[PET-OMat-S (machine-learned potential)] Se2 Te2 Ti5 (C2/m, #12): B_0 = 67 GPa
[LDA] Ba2 Hf3 O12 Sr2 Zr1 (P4mm, #99) (remark: doubtful: it includes the strain energy of another functional's geometry): ΔH_f = -3.9 eV atom⁻¹
[PBEsol] SrZn₁₃ intermetallic (Fm-3c, #226), neutral strontium interstitial, supercell size: 28 atoms: density of states within about 0.4 eV of the Fermi energy = 0.245 states/eV per atom
[PBE] MoNiSi (molybdenum nickel silicide) (F-43m, #216), (110) facet, film thickness 4.0 Å: mean nearest-neighbor separation = 2.353 Å, film thickness (nucleus to nucleus) = 2.157 Å, shortest interatomic distance d_min = 2.327 Å
[PBEsol] Al4 S2 Se1 Te1, neutral vacancy on the selenium sublattice in a sheet, vs. pure elements, 32 atoms/cell: defect formation energy = 3.3 eV
[r²SCAN] AgCrZrSe₄ (silver chromium zirconium selenide) (P2/m, #10), cobalt on the chromium site, substitution level 1/4: calculated largest spacing between adjacent energy levels near the Fermi level = 0.377 eV, calculated gap between the highest occupied and lowest unoccupied levels = 0.377 eV
[PBE] TiMo₃N₂ (titanium molybdenum nitride) (Imm2, #44): cell parameter a = 4.245 Å, b-axis lattice constant = 4.263 Å, lattice constant c = 7.978 Å, density ρ = 8.367 g/cm3, mean nearest-neighbor separation = 2.089 Å, shortest interatomic distance d_min = 2.060 Å
[PBEsol] MgSnN2 (R3m), C substituting for N (next to 3 Mg and 1 Sn), 1 in 14: total spin magnetic moment of the cell = 1.074 μB, largest local magnetic moment (spin contribution) = 0.355 μB